Simulation summary

Calculations on TiNi5Ga2 [I4/mmm, no. 139] with r²SCAN yield a plasma frequency of 3.32 eV, a vF,rms of 4.30 ×10⁵ m/s, a ρ·λ of 21.2 ×10⁻¹⁶ Ω m², a lowest Drude plasma frequency of 3.14 eV, a maximum plasma frequency of 3.41 eV and a figure of merit ρλ along the optimal transport axis of 19.2 ×10⁻¹⁶ Ω m². Calculations on CuScSnSe3 [Pnma, no. 62] with r²SCAN shifted to the HSE06 gap yield a refractive index along the a axis at 589 nm of 3.47, a b-axis refractive index at 589 nm of 3.58 and a n (E ∥ c, λ = 589 nm) of 3.71. Calculations on C2H3KN10O3 [P21/c, no. 14] with HSE06 yield a theoretical electronic band gap of 4.3 eV. Calculations on Fr3Ag3Bi2 [R-3m] with r²SCAN+rVV10 yield a cell volume per atom of 39 A^3/atom.